According to LDA, the (10-10) surface of wurtzite AlN in P63mc (5.4 Å film) has a conduction band minimum below the vacuum level of 3.27 eV. Experimentally, AlN (wurtzite, P63mc) has an electron affinity of 1.9 eV (298 K).
According to PBE, a brookite titanium(IV) oxide(010) slab in #61 (4.6 Å film) has a conduction band minimum below the vacuum level of 4.72 eV. As measured, TiO2 (phase not stated) has an electron affinity of 4.1 eV (from conduction band minimum versus vacuum).
According to RPBE+D3, an InGaNAs(11-20) slab in #156 (7.5 Å film) has a conduction band minimum below the vacuum level of 4.31 eV.
According to HSE06@PBE, a cristobalite-type boron arsenate(100) slab in #82 (4.5 Å film) has a conduction band minimum below the vacuum level of 3.04 eV.
At the HSE06@PBE level, the (11-20) surface of GaAlO3 in R3c (4.9 Å film) shows a conduction band minimum below the vacuum level of 4.44 eV.
According to MS2, a cubic mercury(II) telluride(110) slab in #216 (11.5 Å film) has a conduction band minimum below the vacuum level of 4.50 eV. In the lab, HgTe (F-43m) shows an electron affinity of 5.5 eV.
At the LDA level, an atomically thin sheet of MnP2GeSe6 in #5 (1 layer) shows a conduction band minimum below the vacuum level of 4.48 eV.
According to r²SCAN, an Al5P3N2(11-20) slab in #160 (3.6 Å film) has a conduction band minimum below the vacuum level of 3.45 eV.
At the HSE06@PBE level, a β-YPS(110) slab in #12 (16.1 Å film) shows a conduction band minimum below the vacuum level of 1.72 eV.
According to PBEsol+D3, an ordered Mg0.5Zn0.5O(11-20) slab in #156 (9.9 Å film) has a conduction band minimum below the vacuum level of 3.47 eV.
According to PBE+D3(BJ), a sheet of ScSb3SeTe5 in Cm (1 layer) (remark: doubtful) has a conduction band minimum below the vacuum level of 4.03 eV.
At the SCAN level, a PbSnTe2(11-20) slab in #166 (8.9 Å film) shows a conduction band minimum below the vacuum level of 3.89 eV.
According to PBE+D3(BJ), an atomically thin sheet of germanium monophosphide in #12 (1 layer) has a conduction band minimum below the vacuum level of 3.96 eV.
At the PBE level, an atomically thin sheet of Hf2Zr2Te3S2Se3 shows a conduction band minimum below the vacuum level of 5.02 eV.
According to PBEsol, the (11-20) surface of GaAlSb2 in R3m (4.3 Å film) has a conduction band minimum below the vacuum level of 3.84 eV.
According to PBE+D3(BJ), the (010) surface of In5P2AsSb2 in Cm (4.4 Å film) has a conduction band minimum below the vacuum level of 3.35 eV.
At the r²SCAN level, an atomically thin sheet of PbSnO2 in #99 (1 layer) (remark: doubtful) shows a conduction band minimum below the vacuum level of 1.48 eV.
According to PBEsol, a Pb3SSeTe(100) slab in #107 (8.7 Å film) has a conduction band minimum below the vacuum level of 3.96 eV.
At the revTPSS level, a monoclinic calcium dicarbide-II(010) slab (8.2 Å film) shows a conduction band minimum below the vacuum level of 3.10 eV.
According to PBE, a MgZn2S3(11-20) slab in #160 (7.7 Å film) has a conduction band minimum below the vacuum level of 3.33 eV.
According to AM05, an ordered KCl0.6Br0.4(11-20) slab in #166 (6.8 Å film) has a conduction band minimum below the vacuum level of 0.75 eV.
According to revPBE, an ordered Mg0.75Zn0.25O(11-20) slab in #156 (4.8 Å film) has a conduction band minimum below the vacuum level of 2.22 eV.
According to PBE+D3(BJ), a sheet of Sn2S3Se in Pm (2 layers) (remark: doubtful) has a conduction band minimum below the vacuum level of 5.13 eV.
At the PBEsol+D3 level, a chalcopyrite copper indium disulfide(110) slab in #122 (3.9 Å film) shows a conduction band minimum below the vacuum level of 4.13 eV. In experiments on CuInS2 (chalcopyrite, I-42d), the electron affinity is 4.04 eV.